DFT results

loss of one H atom from adsorbed CH₂CHCH to the Rh(211) surface, leaving CHCHCH* and H* by rev-vdW-DF2 (remark: not checked against measurements) -> reaction energy (each species adsorbed separately) -0.28 eV
Cu (copper) in No. 225, in biaxial tension in (111), equal strains in the plane, free along its normal by r²SCAN (remark: past the first instability in r2SCAN) -> stiffness of the softest long-wavelength acoustic wave (at 12% biaxial strain) -2.2 GPa
amorphous HfO₂ surface at a coverage of 6.7 OH per nm², surface Hf atom (bonded to 6 O, and to Br of the adsorbate; 3.1 Å below the adsorbate-free surface's top heavy atom) beside intact adsorbed HfBr4, coverage 0.84 per nm² by r²SCAN ΔSCF on r²SCAN+rVV10 geometries (remark: its lab check passed, but had no case like this; one small patch, and a learned potential made the glass; its calibration, in a metal, may not carry over; less sure for a transition metal in a compound) -> core-level Hf 4f7/2 binding energy (from the vacuum level of the adsorbate-free surface, calibrated to one measured line) 21.02 eV
gas-phase reaction Ga(iBu)3 → Ga(iBu)2 + iBu by ωB97M(2)//PBE0-D3(BJ) (remark: not checked against measurements) -> bond dissociation enthalpy at 298 K 311.0 kJ/mol
unfunctionalized TiN(100), ordered monolayer of the thiol C2H6S (R-SH → RS* + ½ H2, R = ethyl), 4.48 molecules per nm², 2 per cell by rev-vdW-DF2 -> mean number of bonds to the surface 2 per molecule, mean bond length from the molecule's S to the surface's Ti 2.62 Å
gas-phase dissociative electron attachment e⁻ + Ta(NMe2) → Ta + NMe2⁻ by B2GP-PLYP-D3(BJ)//ωB97X-D3(BJ) (remark: not checked against measurements; spin-contaminated; an atom's spin-orbit lowering may be too small) -> thermochemical threshold energy at 0 K 3.15 eV
amorphous Ga2O3, Ga atom (bonded to 6 O; to 5 O without the defect; 3.50 Å from the defect) at interstitial H (charge -1; as a hydroxyl; nearest metals Ga at 2.4 Å, Ga at 2.4 Å, Ga at 2.8 Å, Ga at 3.2 Å and Ga at 3.4 Å) by r²SCAN (remark: such values missed their lab check; a learned potential made the glass; metals trap two of the electrons, and in HSE06 such forms are almost never as stable as charge +1; includes a lasting rearrangement of the glass) -> quadrupole coupling C_Q of ⁷¹Ga 17.0 MHz, field-gradient asymmetry η 0.63
polar orthorhombic (Pca21) Hf0.5Zr0.5O2 with Eu on 18.8% of the cation sites and compensating vacancies on 4.69% of the O sites, stress-free, one quasi-random Hf13Zr13Eu6O61 cell by r²SCAN+rVV10 (remark: the polar phase is strongly distorted; a more distorted form of the stress-free polar phase is lower) -> density 8.020 g/cm³, effective polar phonon frequency 266 cm-1
product complex for the gas-phase ligand-exchange reaction InF₃ + Al(CH₃)₂Cl → InClF₂ + Al(CH₃)₂F, singlet by ωB97X-D3(BJ) -> entropy at 298 K and 1 bar relative to the separated reactants -169.5 J/(mol K), In-C distance (additional bond between the two reactants) 2.20 Å, In-C Mayer bond order (additional bond between the two reactants) 0.78, F-Al distance (additional bond between the two reactants) 1.74 Å, F-Al Mayer bond order (additional bond between the two reactants) 0.79, total Hirshfeld charge on the first reactant's atoms -0.20 e
gas-phase dissociative ionization e⁻ + SiMe(NHMe) → SiMe⁺ + NHMe + 2 e⁻ by CCSD(T)//ωB97X-D3(BJ) (remark: not checked against measurements) -> thermochemical threshold energy at 0 K 11.33 eV
amorphous InZnO_x (In/Zn = 1/1), Zn atom (bonded to 4 O; to 5 O without the defect; 2.53 Å from the defect) at an O vacancy (charge +2; the missing O was bonded to 3 In and 2 Zn; nearest metals In at 2.0 Å, In at 2.4 Å, Zn at 2.5 Å, Zn at 2.7 Å and In at 2.7 Å) by r²SCAN (remark: such values missed their lab check; a learned potential made the glass) -> quadrupole coupling C_Q of ⁶⁷Zn 11.9 MHz, field-gradient asymmetry η 0.51
the intermediate in the aqueous cleavage of the B-F bond of [B(OH)3-F]⁻ by OH⁻, 3 further explicit waters, etchant at 1 mol/L, dissociative path; at this point: with the bond broken and nothing in its place by B3LYP-D4/C-PCM (remark: continuum solvation is poor at so high a charge) -> B-F distance (bond to the leaving group) 4.784 Å
first transition state in the aqueous oxidation of the Ge-Ge bond of GeH2(OH)-GeH3 (a cluster model of germanium) by H2O2, 3 further explicit waters, etchant at 1 mol/L, multistep oxidation; at this point: Ge-O forms and 2 H transfers by B3LYP-D4/C-PCM -> Ge-Ge distance (bond to the leaving group) 2.445 Å, magnitude of the imaginary frequency 278 cm-1, Ge-O distance (forming bond) 2.139 Å, angle between the forming bond and the bond to the leaving group 92 degrees
gaseous HfCl3(NEtMe)⁻, doublet, anion of: trichloro(ethylmethylamido)hafnium by ωB97X-D3(BJ) -> shortest Hf-Cl distance (center to ligand) 2.438 Å, longest Hf-Cl distance (center to ligand) 2.449 Å, Hf-N distance 2.039 Å, smallest Cl-Hf-Cl angle 97 degrees, largest Cl-Hf-Cl angle 141 degrees, smallest Cl-Hf-N angle 97 degrees
dissociative electron attachment to gas-phase ZrCl₃(NCO) producing ZrCl₃⁻ and NCO by B2GP-PLYP-D3(BJ)//ωB97X-D3(BJ) (remark: not checked against measurements; a ground state's spin is unsure; spin-contaminated) -> thermochemical threshold energy at 0 K 3.91 eV
SiO2 on Si(001) under 1.5% biaxial compression, Si dangling bond (backed by three Si, a model of the Pb1 centre) near the interface, 1.0 Å into the Si from interface 1 by HSE (remark: one site in one model) -> net spin moment (charge state -1) 0.00 μB, length of the Si atom's shortest bond, to Si (charge state -1) 2.323 Å, intrinsic atomic orbital (IAO) charge of the Si atom (charge state -1) -0.39 e